compound, space group, functional, calculated smallest direct gap [eV], hole conductivity effective mass (directional harmonic mean) [m_e]
C₄OS₅, "Pc, no. 7", HSE06+D3, 2.500, 2.011